## lattice diffusion of Hf in fcc Ir
PBEsol results
remark: the same calculation in r2SCAN missed its lab check
substitutional Hf energy relative to the most stable Hf site there: 0.00 eV
energy of substitutional Hf paired with an Ir-site vacancy, relative to the lowest-energy Hf state there: 1.75 eV